{"formula": "Ga3Zn2Ca2", "sg": "C2/m, #12", "xc": "DFT-r2SCAN", "states at the Fermi level [per eV per atom]": 0.41}
{"formula": "Sc2SbO", "sg": "Pmmn", "xc": "DFT-r2SCAN", "unscreened plasma energy of free electrons [eV]": 3.39, "least unscreened plasma energy over polarisations [eV]": 0.88, "lowest plasmon [eV]": 13.97, "sunlight absorbed by an opaque piece [%]": 57, "daylight through a 10 nm film [%]": 40, "width of hyperbolic range [eV]": 0.43}
{"formula": "AuCuSc2", "sg": "P4/mmm, #123", "xc": "DFT-r2SCAN", "electrons per atom (filled shells, Sc 3d)": 1.9, "band centre from the Fermi level (filled shells, Sc 3d) [eV]": -2.11, "electrons per atom (filled shells, Cu 3d)": 9.7, "band centre from the Fermi level (filled shells, Cu 3d) [eV]": -3.11, "electrons per atom (filled shells, Au 5d)": 9.5, "band centre from the Fermi level (filled shells, Au 5d) [eV]": -5.44}
{"formula": "Fe2Rh5Pd", "sg": "I4/mmm", "xc": "DFT-r2SCAN", "width of hyperbolic range [eV]": 0.00, "mean interband ε2 from 800 to 2500 nm": 68}
{"formula": "CrRb2F8", "sg": "C2/m, #12", "xc": "DFT-HSE06", "calculated least direct gap [eV]": 2.24}
{"formula": "ZnFeO2F5", "sg": "Imma, #74", "xc": "r²SCAN+U shifted to the HSE06 gap", "onset of direct absorption at 1 per μm [eV]": 4.94, "calculated onset above band gap [eV]": 0.34, "onset of direct absorption at 10 per μm [eV]": 5.74, "direct absorption at 589 nm [per μm]": 0.00, "efficiency of an ideal solar cell 0.5 μm thick by direct absorption [%]": 0.0}
{"formula": "SbP2", "sg": "C2/m, #12", "xc": "r²SCAN+rVV10", "mean Bader charge (Sb) [e]": 0.45, "mean Bader charge (P) [e]": -0.22}
{"formula": "Lu2YbPo4", "sg": "P2/m, #10", "xc": "r²SCAN+rVV10", "reflectance (450 nm) [%]": 44, "reflectance (550 nm) [%]": 38, "reflectance (633 nm) [%]": 31, "reflectance (650 nm) [%]": 30}
{"formula": "Zn2LiCsH6", "sg": "C2/c, #15", "xc": "DFT-r2SCAN", "distance to the next valence band [eV]": 0.39}
{"formula": "Ba2PtAg2", "sg": "C2/m", "xc": "DFT-r2SCAN", "volume [Å³/atom]": 30.8}
{"formula": "Pt2Ba2Sb", "sg": "C2/c, #15", "xc": "r²SCAN+rVV10", "reflectance (450 nm) [%]": 41, "reflectance (550 nm) [%]": 42, "reflectance (633 nm) [%]": 48, "reflectance (650 nm) [%]": 48}
{"formula": "PuRbCs2Cl6", "sg": "P21/c, #14", "xc": "r²SCAN+U", "sizes of spin moments (with spin-orbit coupling, Pu) [μB]": 4.55, "net spin moment (with spin-orbit coupling) [μB per formula unit]": 4.85}
{"formula": "CuNiZr4", "sg": "I422, #97", "xc": "DFT-r2SCAN", "states at the Fermi level per eV per atom of its element (Zr 4d)": 1.04, "states at the Fermi level per eV per atom of its element (Ni 3d)": 0.36, "states at the Fermi level per eV per atom of its element (Cu 3d)": 0.11}
{"formula": "Ba3FeTa2O9", "sg": "C2/m", "xc": "r²SCAN+U shifted to the HSE06 gap", "refractive index at long wavelengths": 2.13, "electronic permittivity": 4.55, "refractive index at 589 nm": 2.20, "birefringence at long wavelengths": 0.025, "birefringence at 589 nm": 0.034, "onset of direct absorption at 1 per μm [eV]": 2.86}
{"formula": "SnGaAg2Te4", "sg": "Fmm2, #42", "xc": "r²SCAN+rVV10", "mean Bader charge (Ag) [e]": 0.13, "mean Bader charge (Ga) [e]": 0.68, "mean Bader charge (Sn) [e]": 0.73, "mean Bader charge (Te) [e]": -0.42}
{"formula": "Co3ScP2", "sg": "C2/m, #12", "xc": "DFT-r2SCAN", "elastic constant (C44) [GPa]": 135, "elastic constant (C55) [GPa]": 117, "elastic constant (C66) [GPa]": 132, "elastic constant (C15) [GPa]": 12.7, "elastic constant (C25) [GPa]": -7.2, "elastic constant (C35) [GPa]": -12.5}